Simulation summary

[DFT (PBEsol)] Mg5 O8 Zn3 (space group No. 6): calculated widest DOS gap near the Fermi level EF = 2.564 eV, calculated ε(lowest unoccupied) − ε(highest occupied) = 2.564 eV
[AM05] Co4 Nb1 W1 (space group No. 164): density of electronic states g(E) within roughly 0.4 eV on either side of the Fermi level = 1.504 states/eV per atom
[r2SCAN+SOC] Si4CGe3 (space group I-42m) (remark: doubtful: it includes the strain energy of another functional's geometry): E_f = 0.10 eV atom⁻¹
[DFT (LDA)] TiSn3S6Te2 (space group P3m1), P substituting for S (site 3 of 6), 1 in 24 (remark: doubtful: it includes the strain energy of another functional's geometry): ΔE_sub = 1.50 eV
[r2SCAN+rVV10] Ba2 Bi1 Nb1 O6(010) (space group No. 12), 12.0 Å thin film: ionization potential (IP) = 5.23 eV
[DFT (r2SCAN)] Be1 P2 Rb4(112̄0) (space group No. 166), 8.6 Å thin film: surface formation energy = 0.33 J m⁻²
[SG4] Ta6MoC7 (space group C2/m), neutral Ta vacancy (site 1 of 3), 42-atom cell: density of electronic states g(E) within roughly 0.4 eV on either side of the Fermi level = 0.296 states/eV per atom
[hybrid DFT (HSE06)] Pt3 S2 Se6 Sn1, isolated sheet: calculated widest DOS gap near the Fermi level EF = 1.693 eV, calculated ε(lowest unoccupied) − ε(highest occupied) = 1.693 eV